First-principles data

In experiments on unstrained SiO2 (quartz), the refractive index is 1.544 (white light). In experiments on unstrained SiO2 (α-quartz, P3121), the exciton binding energy is 0.6 eV (single crystal, approximate, absorption edge minus first exciton peak).
Task: estimate the HSE06+BSE result for SiO2 (silicon(IV) oxide) [#182] (+0.8% uniaxial strain parallel to [0001]).
Answer: Eb^exc of the direct-exciton ground state 1.339 eV and n at 589 nm including e–h interaction 1.507

Task: estimate the HSE06+BSE result for KRbNaBiF6 [F-43m] (on the lattice of KRbNaInF6).
Answer: Eb^exc of the direct-exciton ground state 1.835 eV, E_opt (first bright exciton) 4.640 eV and n at 589 nm including e–h interaction 1.659